DD-r2SCAN run on monoclinic HfO2 (space group P21/c), interstitial B, net spin 0 μB at charge +3 and 1 μB at charge +2, in a metastable form at charge +2 (remark: one charge is never the lowest (negative U); the host also self-traps holes; such values missed their lab check) finished: vertical emission energy if radiative (hole capture at charge +2) = 4.28 eV